Calculations on an In atom (neighbours O at 2.06, 2.11, 2.20, 2.20, 2.44 and 2.45 Å; nearest metal Zn at 2.98 Å; 2.29 Å from the defect) at an O vacancy (charge +1; the missing O was bonded to 1 In, 1 Ga and 2 Zn; nearest metals Ga at 1.8 Å, Zn at 2.1 Å, In at 2.3 Å, Zn at 2.7 Å and Ga at 3.5 Å) in amorphous phase of InGaZnO4 (270 K/ps quench) with LAK on r²SCAN geometries (remark: a learned potential made the glass; it may ionize in a larger cell; this form is never the stable one in HSE06) yield a s-projected atomic spin population (PAW sphere) of 0.003 electrons, an on-site p spin magnetisation within the PAW radius of 0.004 electrons and a spin-up minus spin-down d occupation in the atom's PAW sphere of 0.001 electrons.